{"compound": "Sc5GaN6", "space_group": "P4/mmm, tetragonal", "system": "on the lattice of Sc5InN6", "method": "PBE0", "calculated minimum direct band gap [eV]": 1.895}
{"compound": "GaAlAs2", "space_group": "C222, orthorhombic", "system": "-1.5% biaxial strain in the (010) plane", "method": "DFT (PBE)", "calculated minimum direct band gap [eV]": 1.009}
{"compound": "HfZrSi2O8", "space_group": "I-4m2, tetragonal", "system": "+1.6% biaxial strain in the (001) plane, other dimensions held", "method": "optB88-vdW", "calculated minimum direct band gap [eV]": 4.756}
{"compound": "SnGeCO", "space_group": "R3m, rhombohedral", "system": "on the lattice of PbGeCO", "method": "LAK", "calculated minimum direct band gap [eV]": 1.860}